At the rev-vdW-DF2 level, NH3 adsorbed on Mo(110) precovered with 1.7 PhEt per nm² (1.75 nm² cell, PhEt: ethylbenzene) (remark: this method missed its lab check on clean surfaces; the search may have missed a lower arrangement of the layer; the clean surface's cell may differ in width) shows a shift in adsorption energy vs. the clean surface (positive if weaker) of 0.27 eV.
At the RPBE//rev-vdW-DF2 level, COOH adsorbed on Ru(0001) precovered with 1.9 (EtCp) per nm² (1.59 nm² cell) (remark: the same calculation in rev-vdW-DF2 missed its lab check on clean surfaces; the clean surface's cell may differ in width) shows a shift in adsorption energy vs. the clean surface (positive if weaker) of 0.29 eV.